Computed values

Crystal & Space group & Case & observed & Theory & Electron affinity (EA) [eV] \\
\hline
CaMgF$_{4}$ & Cmmm & (010) surface plane, 10.7 Å film & - & DFT-PBE & 2.35 \\
anatase-type ZrO2 & I41/amd & (001) surface, 10.7 Å film & ZrO2 (phase not stated): electron affinity = 2.5 eV & optB88-vdW & 2.91 \\
GeBiSbTe2Se2 & - & isolated sheet & - & HSE06@PBE & 4.49 \\
ordered In$_{0.2}$Ga$_{0.8}$As & I$\bar{4}$ & (100) surface plane, 9.1 Å film & - & hybrid DFT (HSE06) & 3.93 \\